According to r2SCAN, Cd2Sn2AsSb3 [C2] (-2.25% biaxial strain in the (100) plane) has an energy relative to the unstrained structure of 6.286 meV per atom and a mean in-plane stress (negative in compression) of -1.346 GPa.
According to PET-MAD-S 1.6 (machine-learned potential), Pb3CdSe2Te2 [R-3m] (-1.5% biaxial strain in the (11-20) plane) has an energy relative to the unstrained structure of 2.403 meV per atom and a mean in-plane stress (negative in compression) of -0.875 GPa.